With r²SCAN ΔSCF on r²SCAN+rVV10 geometries, we obtain for a surface Zr atom (bonded to 6 O, and to N of the adsorbate; 1.5 Å below the adsorbate-free surface's top heavy atom) beside intact adsorbed NEt3 on hydroxylated monoclinic ZrO2(-111) surface (4.5 bridging OH/nm²) (surface coverage 0.75 nm⁻²) (remark: its lab check passed, but had no case like this; its calibration, in a metal, may not carry over; less sure for a transition metal in a compound) a binding energy E_b of the zirconium 3d5/2 level with respect to the vacuum level of the surface without adsorbates (calibrated to one measured line) of 185.94 eV.

With HSE06 ΔSCF on r²SCAN+rVV10 geometries, we obtain for a Zr atom (in C9H24N3O3Zr; bonded to 3 N, and to 2 O of the surface) of the adsorbed product of the step O-Zr(NEtMe)3* + O3 → O-Zr(NEtMe)2(NMeCHMe-OOOH)* (earlier: Zr(NEtMe)4 binds at O-H and loses NEtMe as HNEtMe) on α-cristobalite SiO2 (101) with silanol number α_OH = 4.9 nm⁻² (single silanols) (surface coverage 0.61 nm⁻²) (remark: its lab check passed, but had no case like this; its calibration, in a metal, may not carry over; the product may have lower forms; less sure for a transition metal in a compound) a binding energy E_b of the zirconium 3d5/2 level with respect to the vacuum level of the surface without adsorbates (calibrated to one measured line) of 186.02 eV.